First-principles data

Crystal	Space group	Method	Remark	Result
Al2Fe3Mn	Cmmm, no. 65	DFT-PBEsol	-	highest magnetic moment on any atom 1.62 Bohr magnetons; spontaneous magnetization 0.00 T; abs(P(E_F)) 0.0 %; min(E_non-FM) − E_FM -11 meV per magnetic atom
TcKF6	R-3m, no. 166	DFT-r2SCAN	the magnetic order is undecided	highest magnetic moment on any atom 1.08 Bohr magnetons
IrMn2	I4/mmm, no. 139	DFT-r2SCAN	-	highest magnetic moment on any atom 3.71 Bohr magnetons; spontaneous magnetization 0.00 T; abs(P(E_F)) 0.0 %; min(E_non-FM) − E_FM -347.9 meV per magnetic atom
rubidium copper trichloride	I4/mcm, no. 140	DFT-r2SCAN	-	highest magnetic moment on any atom 0.43 Bohr magnetons; spontaneous magnetization 0.00 T; min(E_non-FM) − E_FM -45.5 meV per magnetic atom